hexagonal Zr2HfC (space group P6_3/mmc) / r2SCAN / energy of formation -0.53 eV/atom
hexagonal YAuSn (space group P6_3mc) / SevenNet-0 (machine-learned potential) / energy of formation -0.85 eV/atom
HfTiN2 (space group P4/nmm), 2 + 2 superlattice / PBEsol / energy of formation -1.87 eV/atom
VMo3N4 (space group P-6m2) / PET-OMAD-S (machine-learned potential) / energy of formation -0.77 eV/atom
orthorhombic Al3P2N (space group Cmc2_1) / r2SCAN (remark: doubtful: it includes the strain energy of another functional's geometry) / energy of formation -0.94 eV/atom
tetragonal WNbGeSi3 (space group P4mm) / PBE / energy of formation -0.33 eV/atom
rhombohedral Ta2Re3 (space group R-3m) / PBEsol / energy of formation -0.17 eV/atom
tetragonal LiMg2P2 (space group I4/mmm) / r2SCAN / energy of formation -0.45 eV/atom
hexagonal ordered Hf0.5Zr0.5N (space group P-6m2) / r2SCAN / energy of formation -1.88 eV/atom
hexagonal ZnSe (space group P6_3/mmc) / PW91 / energy of formation -0.41 eV/atom; vs lab value: ZnSe (cubic, F-43m): formation enthalpy -168 kJ/mol, or -0.871 eV/atom
rhombohedral SnP3 (space group R-3m) / WC / energy of formation -0.06 eV/atom
hexagonal TiWN2 (space group P-6m2) / PBEsol / energy of formation -1.22 eV/atom
B1 HfN / RPBE / energy of formation -1.56 eV/atom; vs lab value: formation enthalpy -374 kJ/mol (298 K)
BeMgZnTe3 (space group P3m1) / PBEsol / energy of formation -0.47 eV/atom
HfMoSi4 (space group P4/mmm) / MACE-MPA-0 (machine-learned potential) / energy of formation -0.46 eV/atom
tetragonal Pt2CuAl (space group P4/mmm) / optB88-vdW (remark: doubtful: it includes the strain energy of another functional's geometry) / energy of formation -0.67 eV/atom
NiAs-type PdTe / r2SCAN / energy of formation -0.36 eV/atom; vs lab value: formation enthalpy -39 kJ/mol (298 K)
cubic Ba4SO3 (space group Pm-3m) / PBEsol / energy of formation -2.32 eV/atom
cubic WPtSi (space group F-43m) / PET-OMat-S (machine-learned potential) / energy of formation 0.28 eV/atom
rhombohedral Li5Zr2 (space group R-3m) / LDA / energy of formation 0.38 eV/atom
defect chalcopyrite HgGa2Te4 (space group I-4) / PET-OMAD-S (machine-learned potential) / energy of formation -0.26 eV/atom
rhombohedral HfTiC (space group R3m) / rev-vdW-DF2 / energy of formation -0.69 eV/atom
Nb2ZrCN2 (space group P3m1) / PBE (remark: doubtful: it includes the strain energy of another functional's geometry) / energy of formation -1.11 eV/atom
rhombohedral LiPO3 (space group R-3c) / LAK (remark: doubtful: it includes the strain energy of another functional's geometry) / energy of formation -2.28 eV/atom; vs lab value: LiPO3 (monoclinic, P2/c): formation enthalpy -2.601 eV/atom (298 K)
orthorhombic ordered Zr0.5Ti0.5Si2 (space group F222) / PET-OMat-S (machine-learned potential) / energy of formation -0.51 eV/atom
hexagonal ordered Ta0.5Nb0.5Co3 (space group P-6m2) / PBEsol / energy of formation -0.25 eV/atom
cubic Li2AuGe (space group F-43m) / PET-OMat-S (machine-learned potential) / energy of formation -0.50 eV/atom
rhombohedral YScIn2N4 (space group R-3m) / PET-OMAD-S (machine-learned potential) / energy of formation -0.89 eV/atom
NbIr3 (space group Pm-3m) / LDA / energy of formation -0.62 eV/atom
tetragonal TiTaAl2 (space group P4/mmm) / r2SCAN / energy of formation -0.37 eV/atom
Nb2MoN3 (space group P-6m2) / LDA / energy of formation -1.29 eV/atom
TaPt2Al (space group P4/mmm) / PBEsol / energy of formation -0.81 eV/atom